Calculated properties

At the PBEsol on r2SCAN+rVV10 geometries level, RP-phase Sr5Ti4O13 with 2 of its Ti exchanged for Al and 1 O removed, per 2 formula units (lowest-energy configuration found, zero stress, SG C2, ideal RP-cell axes a ≤ b) (remark: this method missed its lab check) shows an electronic contribution to the permittivity along a of 5.24, a high-frequency dielectric constant along b of 5.24 and an electronic (ion-clamped) permittivity along c of 5.10.